Calculated properties

ωB97M-V//ωB97X-D3(BJ) predicts that gaseous NiCp2 (name: bis(cyclopentadienyl)nickel) has a ground-state spin multiplicity (2S + 1) of 3.
HSE06 + Boltzmann transport with a constant mean free path predicts that β-ZrNiH (#63) (r2SCAN structure, axes a < c < b) (remark: the same calculation in r2SCAN missed its lab check; so anisotropic that a polycrystal's value can lie far from the mean) has an apparent carrier concentration from the magnitude of the mean Hall coefficient at 295 K of 8.68 ×10²² cm⁻³ and a Hall mobility at 295 K normalized to a 1 nm mean free path of 0.669 cm²/(V s).
r2SCAN molecular dynamics predicts that the recoil ejection of SiCl3 from the surface of Si<sub>0.5</sub>Ge<sub>0.5</sub>(100)-(2×1):H surface (initially one H per dimer atom) with HCl added at a coverage of 3.3 nm⁻² (kick along the outward normal to the group SiCl3 as a whole, which has 1 Si-Ge bond to the surface and whose Si lies 1.19 Å below the highest atom, 1.22 nm² cell at 0 K) (remark: not checked against measurements) has an outward E<sub>kin</sub> of SiCl<sub>3</sub> after escape (estimate for 4.139 eV recoil) of 0.21 eV.
GGA-PBEsol gives a single Ru adatom on a MoSe<sub>2</sub> monolayer (unreacted with the surface) (remark: the same calculation in r2SCAN+rVV10 missed its lab check) an E<sub>bind</sub> vs. free atom (> 0 if bound) of 3.34 eV.
transition-state theory on r2SCAN+rVV10 (no better than guessing on published processes) predicts that the initial uptake of MoO2Cl2 after the inhibitor acetylacetone (enol) (100 Pa; a full layer wherever it stays) on bare Mo(110) versus AlN(0001), with NH<sub>2</sub> on three in four of the top Al atoms and NH<sub>3</sub> on the rest (precursor at 10 Pa) (remark: this method missed its lab check on sticking probabilities; first steps on ideal surfaces, not a film's selectivity; the limits are for a further step that takes 1 s or no time; this approach missed its lab check on selectivity; uptake on AlN is rough; uptake on Mo(110) is rough) has a lower bound on the uptake rate on Mo(110) relative to that on AlN at 250 °C, as log10 of 0.6, a lower bound on the uptake rate on Mo(110) relative to that on AlN at 400 °C, as log10 of 0.4, a lower bound on the uptake rate on Mo(110) relative to that on AlN at 550 °C, as log10 of -1.7, an upper limit of log10(R_Mo(110)/R_AlN) for uptake at 250 °C of 3.9, an upper limit of log10(R_Mo(110)/R_AlN) for uptake at 400 °C of 2.9 and an upper limit of log10(R_Mo(110)/R_AlN) for uptake at 550 °C of 2.9.
rev-vdW-DF2//r2SCAN+rVV10 predicts that MoO2Cl2 adsorbed on a full inhibitor layer of butyltrihydroxysilane (bound by Si(nBu)(OH)3 + OH* → SiC4H11O3* + H2O; 3.6 per nm²), less one molecule per cell, on amorphous Al2O3 with 7.2 OH per nm² (1.11 nm² cell) (remark: not checked against measurements; one patch of a glass that a learned potential made; the reference layer relaxed to a lower form; the slab has a lower form) has an adsorption energy for molecular (undissociated) adsorption, negative if favourable of -0.83 eV.
CCSD(T)//ωB97X-D3(BJ) predicts that the gas-phase reaction e + SeO<sub>2</sub>F → SeO<sub>2</sub> + F⁺ + 2e (remark: not checked against measurements) has a 0 K thermochemical threshold energy of 19.01 eV.
CCSD(T)//ωB97X-D3(BJ) predicts that the gas-phase dissociation BeMe2 → BeMe + CH3 (remark: not checked against measurements) has a BDE(0 K) of 4.00 eV.
r2SCAN-D4//ωB97X-D3(BJ) gives the gas-phase dissociative electron attachment e⁻ + Sn(OH)(Me-amd) → Sn(Me-amd) + OH⁻ (Me-amd: N,N'-dimethylacetamidinato) (remark: not checked against measurements) a 0 K thermochemical threshold energy of 2.21 eV.
ωB97M-V/C-PCM//B3LYP-D4 gives the aqueous cleavage of the Si-O bond of Si(OH)3-OCH3 (a cluster model of deposited SiO2) by HF (3 further explicit waters, etchant at 1 mol/L, an alternative to the lowest path found, associative path) (remark: this method missed its lab check) a ΔG‡ at 25 °C (maximum rise in G from the reactants or any prior minimum) of 89.2 kJ mol⁻¹.
DD-PBE0 on HSE06 geometries predicts that a N–vacancy defect pair (NAs–VAs) in cubic gallium(III) arsenide (charge 0, spin 1/2, about C1 symmetry, nucleus: As with 4 Ga at 2.43 to 2.56 Å, 2.56 Å from the atom with the most spin) (remark: this charge is never the stable one; the isotropic part lacks core polarization) has a ⁷⁵As isotropic hfcc of 153 MHz and a ⁷⁵As anisotropic HFCC (A∥ − A<sub>iso</sub>)/2 of 20.9 MHz.
r2SCAN+rVV10 gives bulk self-diffusion of iridium (remark: the same calculation in r2SCAN missed its lab check) a diffusion activation energy Q, including any defect formation of 4.61 eV.